## interstitial molecular N$_2$ in amorphous indium gallium oxide (In:Ga = 2:1), at a void-edge site hosting molecular N$_2$ at q = 0, neither N coordinated to a metal, E$_F$ = E$_C$, N$_2$ gas reference
DD-PBE0 results
remark: a learned potential made the glass; not checked against measurements; without dispersion; one site in one model
energy of formation for charge state 0: 1.41 eV

## tetragonal (P42/nmc) Hf0.5Zr0.5O2 with N on 3.12% of the anion sites and compensating vacancies on 1.56% of the O sites, stress-free, one quasi-random Hf16Zr16O61N2 cell
PBEsol results
remark: the same calculation in r2SCAN+rVV10 missed its lab check
mean static dielectric constant at fixed strain: 51.6
smallest principal component of the clamped static dielectric tensor: 21.1
intermediate principal component of the static permittivity tensor (clamped): 60.6
largest eigenvalue of the static dielectric tensor at fixed strain: 73.2

## vapor-phase conversion of Pt(CH$_3$)$_2$(CO)$_2$ and SiH$_2$Cl$_2$ into Pt(CH$_3$)Cl(CO)$_2$ and SiH$_2$ClCH$_3$ by exchange of ligands
r2SCAN-D4//ωB97X-D3(BJ) results
remark: not checked against measurements
ΔH$_r$(T = 298 K): -15.1 kJ mol⁻¹

## I adatom on Co(0001)
RPBE//rev-vdW-DF2 results
remark: the same calculation in rev-vdW-DF2 missed its lab check
adsorption energy E$_{ads}$ (negative = bound): -2.57 eV
formation energy (reference species: HI(g), H$_2$(g)): -1.54 eV